SnSiO4 (Pnc2) / MACE-MPA-0 (machine-learned potential) / volume: 10 Å^3/atom
Na3WN3 (Cc), +0.5% biaxial strain parallel to (010) / PBEsol (remark: doubtful) / harmonic average of the effective mass of holes over crystal directions: 3.155 mₑ